Computed values

Compound  Symmetry  Case  Method  Remark  Result
bare TiN(100)  -  one impact of a neutral 5 eV O atom, incident along the normal, on a line that passes 1.08 Å from N at the top and 1.12 Å from Ti 0.2 Å below the top, slab at 0 K, depths below the host's highest atom, negative above it  r2SCAN molecular dynamics  one trajectory, not a mean  instantaneous depth of the bombarding particle 44.6 fs into the trajectory -1.25 Å; instantaneous depth of the bombarding particle 54.7 fs into the trajectory -1.63 Å; instantaneous depth of the bombarding particle 81 fs into the trajectory -1.94 Å; instantaneous depth of the bombarding particle 175.3 fs into the trajectory -2.61 Å; instantaneous depth of the bombarding particle 263.5 fs into the trajectory -1.97 Å; instantaneous depth of the bombarding particle 306 fs into the trajectory -1.80 Å
amorphous mixed oxide of indium, gallium and zinc in the atomic proportions 2:1:1  -  O atom (bonded to 3 In and 1 Ga; 3.90 Å from the defect) at interstitial H (charge -1; as a hydroxyl; nearest metals Ga at 2.4 Å, In at 2.5 Å, Ga at 2.7 Å, Zn at 2.7 Å and In at 2.7 Å)  LAK on r2SCAN geometries  such values missed their lab check; a learned potential made the glass; metals trap two of the electrons, and in HSE06 such forms are almost never as stable as charge +1; includes a lasting rearrangement of the glass  C_Q(¹⁷O) 1.42 MHz
IrSi (iridium monosilicide)  Pnma  isolated [001] nanowire with a diameter of 1.07 nm, made, Ir20Si20 per period, 40 atoms in total  PBEsol on rescaled r2SCAN geometries  not checked against measurements  energy ΔE above the bulk crystalline phase (T = 0 K) 0.795 eV per atom; excess energy normalized by the nominal surface area at 0 K 2.43 J m-2
monoclinic ZrO2  P21/c  C on O's site, on the O site with 3 Zr neighbours at a mean 2.09 Å, net spin 0 μB at charge +6 and 1 μB at charge +5  HISS  it has rearranged away from the named sites; one charge is never the lowest (negative U); an unsure charge correction  ΔQ (+6/+5) 2.49 amu^½ Å; max. atomic displacement, +6/+5 0.26 Å
cubic gallium phosphide  -  point defect Zr_Ga, charge -1, spin 1, about Td symmetry, nucleus: P with 4 Ga at 2.35 to 2.36 Å, 9.74 Å from the atom with the most spin, mean of 12 alike  hybrid DFT (HSE06)  the isotropic part lacks core polarization  eigenvalue of A(³¹P) closest to zero 2.09 MHz; ³¹P principal hyperfine coupling constant (intermediate in magnitude) 2.12 MHz; strongest principal phosphorus-31 hyperfine coupling 2.48 MHz
hcp-Ru STGB (11-23)[1-100] with Mg solute  -  solute on the Ru site 1.2 Å away from the interface plane, boundary area of 0.83 nm² per solute atom  DFT (r2SCAN)  this method missed its lab check  E_seg vs. substitutional solute in bulk Ru (E_seg < 0: segregation favored) -0.60 eV
lone Ni ad-atom on Zn(0001)  -  -  transition-state theory on PBEsol  the same calculation in r2SCAN+rVV10 missed its lab check on barriers; the adatom is partly embedded, or the surface buckles under it; the prefactor is assumed, and may be tenfold off  surface exchange rate per path for the adatom at 25 °C 19000 s⁻¹; surface exchange rate per path for the adatom at 100 °C 1.2e+06 s⁻¹; surface exchange rate per path for the adatom at 250 °C 1.5e+08 s⁻¹; surface exchange rate per path for the adatom at 400 °C 2.4e+09 s⁻¹
amorphous oxide of In and Zn in the atomic ratio 1:1  -  O atom (bonded to 2 In and 2 Zn; 3.25 Å from the defect) at interstitial H (charge -1; as a hydroxyl; nearest metals Zn at 2.4 Å, Zn at 2.5 Å, Zn at 2.8 Å, Zn at 2.8 Å and Zn at 2.8 Å)  LAK on r2SCAN geometries  such values missed their lab check; a learned potential made the glass; it may ionize in a larger cell; metals trap two of the electrons, and in HSE06 such forms are almost never as stable as charge +1  C_Q(¹⁷O) 2.39 MHz
uncovered (110) face of molybdenum  -  band of the W-F stretch of F bonded to W (one mode per cell) at the reacting site before the step WF5* → WF4* + F* (earlier: WF6 dissociates at its bond to F), 1.1 nm² surface cell  DFT (PBEsol)  not checked against measurements  IR intensity per cell with the field normal to the surface 110 km/mol
the gas-phase ligand exchange Zr(N(CH3)2)4 + BH3 → ZrH(N(CH3)2)3 + BH2N(CH3)2  -  -  transition-state theory with Eckart tunneling on ωB97M-V//ωB97X-D3(BJ)  not checked against measurements; in ωB97M-V at 300 °C it's limited by collisions, so only an upper bound; a lower saddle may exist; overstated, as the saddle lies below the reactants; the pair may be trapped as a complex  log₁₀[k_∞(100 °C)/(cm³ molec⁻¹ s⁻¹)] -9.2; log₁₀[k_∞(200 °C)/(cm³ molec⁻¹ s⁻¹)] -9.2; log₁₀[k_∞(300 °C)/(cm³ molec⁻¹ s⁻¹)] -9.1; log₁₀[k_∞(400 °C)/(cm³ molec⁻¹ s⁻¹)] -9.1
dissociation of adsorbed CH3CH2OH into adsorbed CH3CHOH and H on F-precovered Rh(111) (9.9 F atoms per nm²)  -  supercell area of 1.01 nm²  RPBE//rev-vdW-DF2  any barrier to entering the layer is left out  E_TS − E(gas-phase reactant) 0.60 eV
hydrolysis of Si-O in Si(OH)F2-OH by water with H3PO4 assisting, in aqueous solution  -  1 M etchant, 3 more waters treated explicitly, associative channel  r2SCAN-D4/SMD//B3LYP-D4  this method missed its lab check; in ωB97M-V/SMD it lies below a neighboring minimum, so is no barrier from that side  relative Gibbs energy of the third transition state (hydrogen transfer, 25 °C, separated reactants = 0) 14.9 kJ mol⁻¹
Ga2O3 with an amorphous structure  -  O atom (bonded to 3 Ga; 3.04 Å from the defect) at an O vacancy (charge 0; the missing O was bonded to 2 Ga; nearest metals Ga at 1.4 Å, Ga at 1.6 Å, Ga at 2.7 Å, Ga at 3.6 Å and Ga at 3.6 Å)  DFT (r2SCAN)  not checked against measurements; a learned potential made the glass; with the core hole its sign may differ  initial-state O 1s core-level shift (CLS) from the mean O binding energy in the defect-free film 0.27 eV; initial-state chemical shift of the O 1s XPS binding energy from the same atom's defect-free value -0.13 eV
silicon-I  -  Zn_Si–Zn_Si complex, most stable configuration of each charge state  hybrid DFT (HSE06)  -  ΔE^f (q = -1, E_F = E_v, hydrostatic, ΔV/V_0 = -1.5%) 61 meV; ΔE^f (q = -1, E_F = E_v, hydrostatic, ΔV/V_0 = +1.5%) -67 meV; formation energy shift for q = -1 at E_F = E_V under -2% in-plane biaxial strain on (001), energetically preferred orientation -113 meV; formation energy shift for q = -1 at E_F = E_V under +2% in-plane biaxial strain on (001), energetically preferred orientation -361 meV; formation energy at -1% strain under [110] uniaxial stress relative to the unstrained crystal, charge state -1, energetically most favourable orientation, Fermi level at the valence band maximum -118 meV; formation energy at +1% strain under [110] uniaxial stress relative to the unstrained crystal, charge state -1, energetically most favourable orientation, Fermi level at the valence band maximum -146 meV
(110)-oriented germanium in which every top surface atom carries one H atom  -  etch step (*Ge)(*GeH)GeF2 + HCl(g) → (*GeH)GeClF2 + *GeH (HCl breaking the Ge-Ge back bond; once the site has reacted with 1 HF), cell area 1.36 nm²  r2SCAN+rVV10  not checked against measurements  reactant adsorption energy (negative if bound) -0.29 eV; ΔE (separated reactants → product) -0.66 eV
zinc-blende SiGe  F-43m  point defect Au_Si, an ordered alloy, charge +1, spin 1, about C1 symmetry, nucleus: Au with 4 Ge at 2.49 to 2.53 Å, part of the defect and with the most spin  hybrid DFT (HSE06)  transition-metal guests' couplings missed their lab check; the ground state is unsure; the orbital term is left out, and may be large  principal component of the ¹⁹⁷Au HFC tensor with the smallest absolute value -28.9 MHz; intermediate-magnitude principal value of the ¹⁹⁷Au hyperfine tensor -31.4 MHz; principal component of the ¹⁹⁷Au HFC tensor with the largest absolute value -52.9 MHz; core contribution to the ¹⁹⁷Au Fermi-contact term (A_1c) -4.34 MHz
hydroxylated hexagonal La2O3(0001), with 10.0 OH per nm²  -  O atom (in C6H17HfN2O; bonded to H and Hf, and to La of the surface; accepting an H bond from O) of the adsorbed product of the step O-Hf(NEtMe)3* + H2O → O-Hf(NEtMe)2(OH)* + HNEtMe (earlier: Hf(NEtMe)4 binds at O-H and loses NEtMe as HNEtMe), coverage 0.83 per nm²  r2SCAN ΔSCF on r2SCAN+rVV10 geometries  its lab check passed, but had no case like this; one of several forms of this termination; the surface is metastable, as it has a lower form; the product may have lower forms; a little less sure, as it converged slowly  binding energy E_b of the oxygen 1s level with respect to the vacuum level of the surface without adsorbates (calibrated to one measured line) 534.89 eV
Al3Pd2  P-3m1  N at a vacancy of Pd near Pd on Al's site, on one Al 2d site  DFT (r2SCAN)  -  Ω_rel (supercell size: 180 sites) -5.2 Å³; minimum interatomic distance between the defect atom and Al 1.88 Å; QTAIM charge of the N defect atom -2.48 e
amorphous SiO2 surface with Si-CH3 species at an areal density of 4.1 nm⁻²  -  O atom (in a molecule with no bond to the surface; bonded to C and Hf) of intact adsorbed Hf(MeCp)2Me(OMe), coverage = 0.69/nm2  HSE06 ΔSCF on r2SCAN+rVV10 geometries  not checked against measurements; one small patch, and a learned potential made the glass  core-level O 1s binding-energy shift (relative to O bonded to C and Hf in gaseous Hf(MeCp)2Me(OMe)) -0.94 eV
surface reaction SiH3N(C(CH3)(NCH(CH3)2))(CH(CH3)2)(ads) → iPr-amd(ads) + SiH3(ads) on CoSi2(111) with Si termination  -  iPr-amd: N,N'-diisopropylacetamidinate  harmonic transition-state theory on r2SCAN+rVV10//rev-vdW-DF2  the same calculation in rev-vdW-DF2 missed its lab check on barriers; a lower, chelated state may have been missed  log10 of the forward rate coefficient in s⁻¹ at 200 °C 4.4; log10 of the forward rate coefficient in s⁻¹ at 300 °C 5.9; log10 of the forward rate coefficient in s⁻¹ at 400 °C 6.9
dissociation of adsorbed N2H4 into adsorbed NH2NH and H on Ir(211) at an EtCp precoverage of 1.6 nm⁻²  -  supercell area of 1.82 nm²  harmonic transition-state theory on rev-vdW-DF2  this method missed its lab check on clean surfaces' barriers; any barrier to entering the layer is left out  decadic logarithm of the reactive sticking coefficient at 300 °C in the absence of blocking by the layer 0.0
anatase TiO2 with 2 Er for Ti and 1 O vacancy in 8 formula units  -  lowest arrangement found, stress-free, space group P1, the ideal anatase cell's axes a ≤ b  DFT (PBEsol)  the same calculation in r2SCAN+rVV10 missed its lab check; the anatase cell is probably only metastable  c-axis soft-mode frequency 85 1/cm; soft-mode fraction of the ionic dielectric constant along a 0.07; fractional soft-mode contribution to ε_ion along b 0.18; soft-mode share of the c-axis lattice permittivity 0.10
cubic yttrium oxide  -  La_Y–V_Y complex, in the energetically most favorable arrangement on its migration route  DFT (r2SCAN)  a rival form or path lies close; not checked against measurements  lowest principal value of the elastic dipole tensor for q = -3, E_F = E_VBM (positive = expansive) 14.2 eV; intermediate principal double-force moment of the defect (elastic dipole, positive = expansive), charge -3, Fermi level at the top of the valence band 19.2 eV; largest elastic dipole eigenvalue at charge -3, Fermi energy at the valence-band maximum (positive if the lattice expands) 27.4 eV
polar orthorhombic (Pca21) HfO2 with In on 6.25% of the cation sites and compensating vacancies on 1.56% of the O sites  -  (111) film at 0% biaxial strain, one quasi-random Hf30In2O63 cell, uniform polarization reversal with the polar and spacer layers swapping roles  HSE06 on r2SCAN+rVV10 geometries  not checked against measurements; may be too low, as this method's own top may lie elsewhere; another path to the same state is lower  activation barrier for ferroelectric switching 59.2 meV per formula unit
aqueous conversion of [ReO2(C6H6O7)(OH)(H2O)] (distorted octahedral, singlet, ligand bound by 1 alcohol O and 1 carboxyl O, protonated at carboxyl O ×2) to [ReO2(C6H6O7)(OH)] (octahedral, singlet, ligand bound by 1 alcohol O and 2 carboxyl O, protonated at carboxyl O ×2)  -  balanced by liquid water; ligand, in any protonation state: citrate  PBE0-D3(BJ)/SMD//B3LYP-D4 with no outer waters  not checked against measurements  standard Gibbs free energy change at 25 °C -14.7 kJ mol⁻¹
CuAl2 (copper dialuminide)  I4/mcm  Mn_Cu-O_i pair, θ-type cell of 96 sites, r = 3.12 Å, 2 common host neighbours, 4 Al around O  DFT (r2SCAN)  the functionals find different magnetic states  Mn magnetic moment 2.81 μB; O magnetic moment 0.00 μB
anatase TiO2 (I41/amd) with Cl on 3.12% of the O sites (1.8×10²¹ cm⁻³)  -  periodic array of neutral dopants, at the undoped r2SCAN lattice, site symmetry m, no spin-orbit coupling  HSE06 on r2SCAN geometries  not checked against measurements  doped-to-undoped band velocity ratio at the Fermi surface, corrected for supercell band folding 0.93; fraction of spectral weight remaining in the unfolded band at the Fermi surface (FS) 87 %; Cl contribution to the band at the Fermi level 0.2 %; contribution of the replaced host atom to the band at the Fermi surface before doping 0.1 %
reduced-density amorphous InGaZnO4 (ρ = 5.24 g cm⁻³)  -  Zn atom (bonded to 4 O; 2.77 Å from the defect) at an O vacancy (charge +2; the missing O was bonded to 1 In and 2 Ga; nearest metals Ga at 2.0 Å, In at 2.6 Å, Zn at 2.8 Å, Ga at 2.8 Å and Ga at 3.2 Å)  DFT (r2SCAN)  not checked against measurements; a learned potential made the glass; includes a lasting rearrangement of the glass; without the cell's charged background, about 0.2 eV higher per unit of positive charge; with the core hole its sign may differ  initial-state Zn 1s core-level shift (CLS) from the mean Zn binding energy in the defect-free film 0.16 eV; initial-state chemical shift of the Zn 1s XPS binding energy from the same atom's defect-free value 0.24 eV
gaseous GeCl2(NMe2)  -  name: dichloro(dimethylamido)germanium  B2GP-PLYP-D3(BJ)//ωB97X-D3(BJ)  not checked against measurements; the ion is at best metastable  adiabatic ionization potential 7.30 eV
rutile titanium dioxide  P42/mnm  point defect Pt_Ti, charge +2, spin 1, about C1 symmetry, nucleus: Pt with 6 O at 1.91 to 1.97 Å, part of the defect, 1.91 Å from the atom with the most spin  PBEsol on HSE06 geometries  transition-metal guests' couplings missed their lab check; the orbital term is left out, and may be large  axial hyperfine parameter b for platinum-195 (defined by A∥ = a + 2b) 67.3 MHz
the gas-phase dissociation TeH(NHtBu) → Te(NHtBu) + H  -  -  PBE0-D3(BJ)//ωB97X-D3(BJ)  not checked against measurements  bond cleavage energy at 0 K 2.45 eV
amorphous oxide of In and Ga in the atomic ratio 1:2  -  O atom (bonded to 1 In and 2 Ga; 2.90 Å from the defect) at interstitial H (charge -1; as H on metal; nearest metals Ga at 1.5 Å, Ga at 2.8 Å, Ga at 3.0 Å, Ga at 3.3 Å and In at 3.4 Å)  DFT (r2SCAN)  such values missed their lab check; a learned potential made the glass; usually not the lowest form at this charge  C_Q(¹⁷O) 4.95 MHz; asymmetry parameter of the nuclear quadrupole interaction 0.54